Simulation summary

HSE06 with r2SCAN's spin-orbit shift predicts that 1L-WSeS/1L-MoTeS has a computed energy gap of the bottom layer of 1.49 eV and a computed energy gap of the top layer of 1.90 eV.
r2SCAN+rVV10 gives the cubic YRh₂(100)/hexagonal GaN(11-20) interface a shortest film–substrate distance of 2.13 Å and an interfacial dipole energy of -0.433 eV.
r2SCAN+rVV10 with HSE06 band edges predicts that P63mc ZnO(11-20) on I-4 Cu2ZnSnS4(100) has a valence band lineup (film measured from the substrate) of -1.11 eV and a conduction band lineup (film measured from the substrate) of 0.0790 eV.
r2SCAN+rVV10 with HSE06 band edges gives P63/mmc BaAgSb(11-20) on R-3c Al2O3(0001), fit 2 a valence band lineup (film measured from the substrate) of 4.00 eV and a conduction band lineup (film measured from the substrate) of -3.84 eV.